Calculated properties

| crystal | space group | system | method | result |
|---|---|---|---|---|
| Sc2Co2Si | Immm | (100) surface, 7.5 Å film | TM | N(E) within ~0.2 eV of E_F 0.945 states/eV per atom |
| Ta5Mo4Co | - | thin film exposing the (110) face, approx. thickness 9 Å, Ru instead of the outermost Co | r2SCAN meta-GGA | N(E) within ~0.2 eV of E_F 0.673 states/eV per atom; spin polarization P close to the Fermi level -3.49 %; largest local magnetic moment (spin contribution) 1.572 Bohr magnetons |